First-principles data

Compound	Space group	Case	Functional	Remark	Result
monoclinic indium gallium zinc oxide	No. 10	defect pair of a F-for-O substitution and a Li-for-Zn substitution, Ga and Zn ordered in rows, charge +1, spin 1/2, on the O site with 3 In and 1 Zn at a mean 2.12 Å, about Cs symmetry, nucleus: In with 6 O at 2.14 to 2.24 Å, 4.58 Å from the atom with the most spin, mean of 2 alike	r2SCAN on HSE06 geometries	the sign means little, as η is near 1	indium-115 quadrupole coupling constant eQV_zz/h 156 MHz
alpha-quartz silicon(IV) oxide	-	N-for-O substitution, μi = μi(pure element) for every species	HSE06	not checked against measurements	E_form (EF at midgap) 5.21 eV; thermodynamically stable charge state at EF = E_VBM + Eg/2 -1 e; E_form at the VBM (q = +1) 4.06 eV; E_form at the VBM (q = 0) 5.39 eV; E_form at the VBM (q = -1) 9.12 eV